Computed values

1. HfSiO4 in I41/amd, Fe on Hf's site, charge 0, spin 3, about C1 symmetry, nucleus: Si with 4 O at 1.59 to 1.67 Å, 3.28 Å from the atom with the most spin: PBEsol on HSE06 geometries (remark: the ground state is unsure; not a gapped ground state in this method; the isotropic part lacks core polarization) ²⁹Si Fermi contact term 3.27 MHz, ²⁹Si anisotropic hyperfine parameter b (with A∥ = a + 2b) -0.33 MHz
2. non-crystalline In-Zn oxide of metal composition In:Zn = 1:2, In atom (bonded to 5 O; to 4 O without the defect; 3.88 Å from the defect) at interstitial H (charge -1; as a hydroxyl; nearest metals Zn at 2.4 Å, Zn at 2.4 Å, In at 2.6 Å, In at 2.7 Å and Zn at 2.7 Å): HSE06 on r²SCAN geometries (remark: such values missed their lab check, which had only other elements; a learned potential made the glass; it may ionize in a larger cell; metals trap two of the electrons, and in HSE06 such forms are almost never as stable as charge +1; includes a lasting rearrangement of the glass) indium-115 quadrupolar coupling C_Q 249 MHz
3. adsorbate-free ZrN(100), ordered monolayer of the phosphonic acid C6H7O3P (R-PO(OH)2 → RPO3H* + ½ H2, R = phenyl), 3.82 molecules per nm², 2 per cell: optB88-vdW on rev-vdW-DF2 geometries (remark: not checked against measurements; noisy by about 0.05 eV) bare-substrate work function 2.70 eV
4. H₂O₂* → OOH* + H* over Mo(110) carrying 1.1 PhMe/nm², 1.75 nm² cell: optB88-vdW//rev-vdW-DF2 (remark: the same calculation in rev-vdW-DF2 missed its lab check on clean surfaces' barriers; only an estimate, as no saddle converged; a reactant or product has no intact minimum; the clean surface's cell may differ in width; the clean surface's value is doubtful) transition-state destabilisation relative to the clean surface, both energies referenced to the gas (positive = less stable) 0.00 eV